DFT results

1. a-GeSe2, reaction Se-Se + H2 → Se-H + H-Se of one molecule with one Se-Se bond, at one 2.34 Å bond picked as typical, with the attacked Se bonded to 1 Se and 1 Ge, and the leaving Se to 1 Se and 1 Ge at an angle of 102° to the bond, in the product: r2SCAN+rVV10 (remark: a learned potential made the glass) Bader effective charge of the Se being attacked -0.18 e, AIM charge on the departing selenium atom -0.19 e, Bader charge on the attacking H atom of the molecule -0.04 e, net Bader charge on the transferring H -0.04 e
2. a-As2Se3, reaction Se-Se + H2O → Se-OH + H-Se of one molecule with one Se-Se bond, at one 2.31 Å bond picked as typical, with the attacked Se bonded to 1 Se and 1 As, and the leaving Se to 1 Se and 1 As at an angle of 103° to the bond, with the molecule beside it, before it reacts: r2SCAN+rVV10 (remark: a learned potential made the glass) Bader effective charge of the Se being attacked -0.20 e, AIM charge on the departing selenium atom -0.14 e, Bader charge on the O atom of the molecule -1.30 e, net Bader charge on the transferring H 0.62 e